First-principles data

At the MACE-MPA-0+D3(BJ) (machine-learned potential) level, tetragonal GaAl₂P₃ (space group I-4m2) (uniaxial strain ∥ [001]: +2.4%) shows a volume of 20.3 Å³/atom.